Calculated properties

With HSE06+D3, we obtain for SiCl4 in I-43m (remark: doubtful: two programs disagree under rev-vdW-DF2) a lattice constant a of 7.151 Å.
With PBEsol, we obtain for BeCd3S4 in I-42m a bulk modulus of 70 GPa.
Calculations on C15 ZrCo2 in Fd-3m (+1% biaxial strain in the (001) plane) with r2SCAN (remark: without LO-TO splitting) yield a highest zone-center phonon frequency of 296 cm⁻¹.
With PBEsol, we obtain for Al4N2AsSb in Pmm2 (+2% biaxial strain in (100), no Poisson relaxation) a density of states within about 0.2 eV of the Fermi level of 0.238 states/eV per atom.